DFT results

Gallium on the indium site in intermetallic Ag5In [R32] (sublattice concentration 1/4) was studied in DFT-HSE06, where its energy of substitution equals 0.25 eV.

Within DFT-r2SCAN, Li substituting for Ge in orthorhombic Cu2GeSe3 [Imm2] (1 in 5) is found to have an energy of substitution of -1.22 eV.

Ge substituting for In in Ti3Ir4In [P4/mmm] (1 in 4) was studied in PET-OMat-S (machine-learned potential), where its energy of substitution equals -0.19 eV.

Within DFT-r2SCAN, S substituting for Se in LaPd4Se2 [P42/mnm] (1 in 8) is found to have an energy of substitution of -0.07 eV.

Copper on the nickel site (next to 12 Al) in intermetallic Ni3Al8 [C2/m] (sublattice concentration 1/9) was studied in DFT (LDA) (remark: doubtful: it includes the strain energy of another functional's geometry), where its energy of substitution equals 0.81 eV.

Iridium on the hafnium site in 1T-HfTe2 (sublattice concentration 1/9) was studied in PET-OMat-S (machine-learned potential) (remark: doubtful: it includes the strain energy of another functional's geometry), where its energy of substitution equals 2.29 eV.

Zinc on the copper site in chalcopyrite CuAlTe2 (sublattice concentration 1/8) was studied in DFT (LDA) (remark: doubtful: it includes the strain energy of another functional's geometry), where its energy of substitution equals 0.99 eV.

Within PET-OMAD-S (machine-learned potential), yttrium on the lanthanum site (4-fold site) in intermetallic La5Ru2Sn [Fmmm] (sublattice concentration 1/20) is found to have an energy of substitution of 0.09 eV.

Oxygen on the nitrogen site (site 2 of 8) in In3GaAl4N8 (indium gallium aluminum nitride) [P3m1] (sublattice concentration 1/32) was studied in mBEEF (remark: doubtful: it includes the strain energy of another functional's geometry), where its energy of substitution equals -1.81 eV.

Zinc on the indium site in InAl4BAs6 [P3m1] (sublattice concentration 1/4) was studied in DFT-PBEsol (remark: doubtful: it includes the strain energy of another functional's geometry), where its energy of substitution equals -0.19 eV.

Within DFT-PBEsol, mercury on the gallium site (site 1 of 3) in intermetallic Sr2Au3CuGa4 [C222] (sublattice concentration 1/12) is found to have an energy of substitution of 0.44 eV.

Within BLYP, gold on the silver site (10-fold site) in SrAgO2 (strontium silver oxide) [C2/m] (sublattice concentration 1/6) (remark: doubtful: it includes the strain energy of another functional's geometry) is found to have an energy of substitution of 0.02 eV.

Within PET-OMat-S (machine-learned potential), lead on the magnesium site in Mg2Pt3Si (magnesium platinum silicide) [R-3m] (sublattice concentration 1/8) is found to have an energy of substitution of 1.88 eV.

Within r2SCAN+rVV10, iron on the tantalum site in Ta2O5 (tantalum oxide) [Cmmm] (sublattice concentration 1/8) is found to have an energy of substitution of 8.43 eV.

O substituting for N in Zr4BN2 [Cmcm] (1 in 12) was studied in DFT-PBEsol, where its energy of substitution equals -1.59 eV.

Silver on the zinc site in chalcopyrite ZnSnAs2 (sublattice concentration 1/8) was studied in r2SCAN+rVV10, where its energy of substitution equals 1.44 eV.